Task: estimate the r²SCAN result for TaNb2C3 (No. 155).
Answer: average DOS within approximately ±0.4 eV of the Fermi level 0.712 states/eV per atom, Hill-averaged shear modulus G_H 110.3 GPa, E_Hill 293.3 GPa, maximum zone-centre phonon frequency ω_max of the modelled cell 521.6 cm⁻¹ and energy relative to the composition-weighted average of NbC and TaC in their P-6m2 forms -0.283 meV/atom

Q: What does LDA give for a Te-on-I substitution (Te_I) (site 3 of 4) in AgInI4 (No. 164) (1 in 24)?
A: The average DOS within approximately ±0.4 eV of the Fermi level is 0.677 states/eV per atom.

Task: estimate the GGA-PBE result for a neutral Hf antisite on the Ti site (Hf_Ti) in HfTi2N3 (No. 139) (30-atom cell).
Answer: average DOS within approximately ±0.4 eV of the Fermi level 0.386 states/eV per atom

Task: estimate the r²SCAN result for a N-on-C substitution (N_C) in Ti3C2F (No. 115) (25% N).
Answer: average DOS within approximately ±0.4 eV of the Fermi level 0.622 states/eV per atom